Computed values

NbCo₂(10-10) slab (P6₃/mmc, No. 194), 8.2 Å thick | HSE06 (remark: doubtful) | WF: 4.02 eV
Ru3Ni (P-6m2), (11-20) surface, 8.0 Å film | HISS | WF: 4.36 eV
Ag₉Cu(110) slab (P4/m, No. 83), 18.0 Å thick | PBEsol | WF: 4.19 eV
MgRh2Si (Fm-3m), (110) surface, 8.4 Å film | PBEsol | WF: 4.42 eV
Ba₃LaO₄(010) slab (C2/m, No. 12), 3.8 Å thick | r2SCAN | WF: 2.24 eV
Ni₂HfGe₂(100) slab (P4/nmm, No. 129), 7.5 Å thick | LDA | WF: 4.53 eV
ordered W₀.₂₅Mo₀.₇₅(110) slab (Fm-3m, No. 225), 4.4 Å thick | HSE06 (remark: doubtful) | WF: 4.49 eV
WMoGe2 (P-6m2), (11-20) surface, 9.5 Å film | HSE06 | WF: 4.49 eV
Pt₃Au₂Cu₄(100) slab (C2/m, No. 12), 8.0 Å thick | r2SCAN+rVV10 | WF: 4.91 eV
Co₄Ni₅(100) slab (I4/mmm, No. 139), 7.4 Å thick | r2SCAN+rVV10 | WF: 4.59 eV
Ta₂WCu(110) slab (P4/mmm, No. 123), 6.9 Å thick | HSE03 | WF: 4.80 eV
TaNb₄Si₃(100) slab (I4/mcm, No. 140), 10.0 Å thick | PBEsol | WF: 4.34 eV
Sc₃RhGaAl₂Sn₂, thin film exposing the (010) face, thickness ≈ 12 Å, indexed as {10-10} in the underlying hexagonal cell, Zr substituted for the outermost Sc | BEEF-vdW | WF: 3.94 eV
BaZn(10-10) slab (P6₃/mmc, No. 194), 12.0 Å thick | HISS | WF: 2.56 eV
TaRuAu(110) slab (I4mm, No. 107), 9.3 Å thick | N12 | WF: 4.58 eV
Ga2S2Te, Bi substituting for Te in a sheet, 1 in 12 | HSE06 (remark: doubtful) | WF: 5.31 eV